- As$_{17}$Sb$_{50}$Se$_{33}$ glass: r2SCAN+rVV10 (remark: a learned potential made the glass) mass density (ρ) 5.605 g/cc, elastic modulus 28.1 GPa, average coordination number 2.80, bond length averaged over all bonds 2.709 Å, ΔE$_{f}$ -0.0391 eV/atom
- SiAlO$_{x}$N$_{y}$ glass (Si:Al = 59.5:40.5, O:N = 60:40): a learned potential mass density (ρ) 2.778 g/cc, atomic density 82.91 atoms/nm³, mean cation co-ordination number 4.103
- SiBO$_{x}$N$_{y}$ glass (Si:B = 85:15, O:N = 42:58): r2SCAN+rVV10 (remark: a learned potential made the glass) mass density (ρ) 2.694 g/cc, elastic modulus 166 GPa, mean number of nearest neighbours around a cation 3.83, bond length averaged over all bonds 1.667 Å, ΔE$_{f}$ -1.71 eV/atom
- Co$_{61}$Fe$_{27}$Hf$_{12}$ glass: r²SCAN (remark: a learned potential made the glass) mass density (ρ) 9.711 g/cc, average coordination number 12.7, bond length averaged over all bonds 2.609 Å, ΔE$_{f}$ -0.0219 eV/atom
- amorphous Sb42Ge28Se30: r2SCAN+rVV10 (remark: a learned potential made the glass) mass density (ρ) 5.481 g/cc, elastic modulus 34.5 GPa, average coordination number 3.07, bond length averaged over all bonds 2.655 Å, ΔE$_{f}$ -0.00562 eV/atom
- amorphous Ge30As20Sb20Te30: r2SCAN+rVV10 (remark: a learned potential made the glass) mass density (ρ) 5.547 g/cc, elastic modulus 31.0 GPa, average coordination number 3.06, bond length averaged over all bonds 2.657 Å, ΔE$_{f}$ 0.0835 eV/atom
- amorphous Co62B29C9: r²SCAN (remark: a learned potential made the glass) mass density (ρ) 7.787 g/cc, bond length averaged over all bonds 2.296 Å, ΔE$_{f}$ 0.0680 eV/atom
- amorphous Si75B25 oxynitride with 65% N: r2SCAN+rVV10 (remark: a learned potential made the glass) mass density (ρ) 2.573 g/cc, elastic modulus 154 GPa, mean number of nearest neighbours around a cation 3.72, bond length averaged over all bonds 1.653 Å, ΔE$_{f}$ -1.55 eV/atom
- TaSiLaO$_{x}$N$_{y}$ glass (Ta:Si:La = 37:35:28, O:N = 84:16): a learned potential mass density (ρ) 5.788 g/cc, atomic density 69.38 atoms/nm³, mean cation co-ordination number 5.538
- As$_{6}$Ga$_{9}$Se$_{49}$Si$_{36}$ glass: r2SCAN+rVV10 (remark: a learned potential made the glass) mass density (ρ) 3.617 g/cc, elastic modulus 30.1 GPa, average coordination number 3.03, bond length averaged over all bonds 2.351 Å, ΔE$_{f}$ -0.290 eV/atom
- BAlO$_{x}$N$_{y}$ glass (B:Al = 65:35, O:N = 76:24): r2SCAN+rVV10 (remark: a learned potential made the glass) mass density (ρ) 2.365 g/cc, elastic modulus 87.1 GPa, mean number of nearest neighbours around a cation 3.50, bond length averaged over all bonds 1.587 Å, ΔE$_{f}$ -2.29 eV/atom
- Ge$_{13}$P$_{10}$S$_{40}$Te$_{37}$ glass: r2SCAN+rVV10 (remark: a learned potential made the glass) mass density (ρ) 3.947 g/cc, elastic modulus 18.3 GPa, average coordination number 2.43, bond length averaged over all bonds 2.403 Å, ΔE$_{f}$ -0.0775 eV/atom
- Ge$_{5}$Se$_{32}$Te$_{63}$ glass: r2SCAN+rVV10 (remark: a learned potential made the glass) mass density (ρ) 5.323 g/cc, elastic modulus 17.6 GPa, average coordination number 2.23, bond length averaged over all bonds 2.660 Å, ΔE$_{f}$ 0.0657 eV/atom
- Hf$_{0.4}$Al$_{0.3}$Zr$_{0.16}$Ta$_{0.14}$O$_{1.92}$ glass: r2SCAN+rVV10 (remark: a learned potential made the glass) mass density (ρ) 7.084 g/cc, elastic modulus 144 GPa, mean number of nearest neighbours around a cation 5.82, bond length averaged over all bonds 2.022 Å, ΔE$_{f}$ -3.46 eV/atom
- amorphous Fe62B17Co14Ni7: r²SCAN (remark: a learned potential made the glass) mass density (ρ) 7.644 g/cc, average coordination number 12.3, bond length averaged over all bonds 2.475 Å, ΔE$_{f}$ 0.0205 eV/atom
- amorphous Mg69Ca31: r²SCAN (remark: a learned potential made the glass) mass density (ρ) 1.696 g/cc, average coordination number 12.4, bond length averaged over all bonds 3.424 Å, ΔE$_{f}$ -0.00157 eV/atom
- amorphous Hf49Ta32Y19 oxide: r2SCAN+rVV10 (remark: a learned potential made the glass) mass density (ρ) 8.318 g/cc, elastic modulus 123 GPa, mean number of nearest neighbours around a cation 6.30, bond length averaged over all bonds 2.114 Å, ΔE$_{f}$ -3.53 eV/atom
- SiYAlO$_{x}$N$_{y}$ glass (Si:Y:Al = 59:30:11, O:N = 66:34): r2SCAN+rVV10 (remark: a learned potential made the glass) mass density (ρ) 3.636 g/cc, elastic modulus 123 GPa, mean number of nearest neighbours around a cation 4.75, bond length averaged over all bonds 1.971 Å, ΔE$_{f}$ -2.57 eV/atom
- S$_{82}$Si$_{18}$ glass: a learned potential mass density (ρ) 1.749 g/cc, atomic density 33.60 atoms/nm³, average coordination number 2.365
- As$_{23}$Ge$_{27}$Sb$_{18}$Te$_{32}$ glass: r2SCAN+rVV10 (remark: a learned potential made the glass) mass density (ρ) 5.490 g/cc, elastic modulus 29.6 GPa, average coordination number 3.03, bond length averaged over all bonds 2.663 Å, ΔE$_{f}$ 0.0768 eV/atom
- Ta$_{0.77}$Nb$_{0.23}$O$_{2.5}$ glass: r2SCAN+rVV10 (remark: a learned potential made the glass) mass density (ρ) 6.678 g/cc, elastic modulus 93.7 GPa, mean number of nearest neighbours around a cation 5.61, bond length averaged over all bonds 1.956 Å, ΔE$_{f}$ -2.99 eV/atom
- Si$_{12}$Te$_{88}$ glass: r2SCAN+rVV10 (remark: a learned potential made the glass) mass density (ρ) 5.255 g/cc, elastic modulus 17.9 GPa, average coordination number 2.42, bond length averaged over all bonds 2.719 Å, ΔE$_{f}$ 0.0870 eV/atom
- amorphous Al60Si20Y20 oxynitride with 30% N: r2SCAN+rVV10 (remark: a learned potential made the glass) mass density (ρ) 3.545 g/cc, elastic modulus 152 GPa, mean number of nearest neighbours around a cation 4.69, bond length averaged over all bonds 1.951 Å, ΔE$_{f}$ -2.69 eV/atom
- amorphous Ge18Si6Te57Se19: a learned potential mass density (ρ) 4.878 g/cc, atomic density 28.66 atoms/nm³, average coordination number 2.573
- Ge$_{25}$Sb$_{11}$Se$_{59}$Si$_{5}$ glass: r2SCAN+rVV10 (remark: a learned potential made the glass) mass density (ρ) 4.537 g/cc, elastic modulus 20.0 GPa, average coordination number 2.72, bond length averaged over all bonds 2.460 Å, ΔE$_{f}$ -0.207 eV/atom
- amorphous Ti70N30: r²SCAN (remark: a learned potential made the glass) mass density (ρ) 4.724 g/cc, average coordination number 10.7, bond length averaged over all bonds 2.658 Å, ΔE$_{f}$ -1.00 eV/atom
- amorphous Si72Al28 oxynitride with 51% N: r2SCAN+rVV10 (remark: a learned potential made the glass) mass density (ρ) 2.890 g/cc, elastic modulus 179 GPa, mean number of nearest neighbours around a cation 4.09, bond length averaged over all bonds 1.740 Å, ΔE$_{f}$ -1.98 eV/atom
- B$_{39}$Ta$_{11}$W$_{50}$ glass: r²SCAN (remark: a learned potential made the glass) mass density (ρ) 15.46 g/cc, average coordination number 11.3, bond length averaged over all bonds 2.604 Å, ΔE$_{f}$ -0.0431 eV/atom
- Zn$_{0.5}$Ge$_{0.22}$W$_{0.17}$Al$_{0.11}$O$_{1.615}$ glass: r2SCAN+rVV10 (remark: a learned potential made the glass) mass density (ρ) 5.416 g/cc, elastic modulus 72.6 GPa, mean number of nearest neighbours around a cation 4.48, bond length averaged over all bonds 1.898 Å, ΔE$_{f}$ -1.97 eV/atom
- 60.7TiO₂-34.6SiO₂-4.7Nb₂O₅ glass (mol%): r2SCAN+rVV10 (remark: a learned potential made the glass) mass density (ρ) 3.299 g/cc, elastic modulus 82.4 GPa, mean number of nearest neighbours around a cation 4.86, bond length averaged over all bonds 1.826 Å, ΔE$_{f}$ -3.11 eV/atom
- Ta$_{0.32}$Zr$_{0.31}$Y$_{0.19}$Hf$_{0.18}$O$_{2.065}$ glass: r2SCAN+rVV10 (remark: a learned potential made the glass) mass density (ρ) 7.081 g/cc, elastic modulus 126 GPa, mean number of nearest neighbours around a cation 6.35, bond length averaged over all bonds 2.122 Å, ΔE$_{f}$ -3.51 eV/atom
- Ge$_{5}$S$_{46}$Se$_{5}$Te$_{44}$ glass: r2SCAN+rVV10 (remark: a learned potential made the glass) mass density (ρ) 4.226 g/cc, elastic modulus 16.1 GPa, average coordination number 2.22, bond length averaged over all bonds 2.464 Å, ΔE$_{f}$ 0.0709 eV/atom